* SiCl4 (#15), P = 3 GPa: HSE06+D3(BJ) calculated minimum direct band gap 7.309 eV
* La-Pd-Al compound LaPd2Al (#166): MS2 calculated energy gap 0.0 eV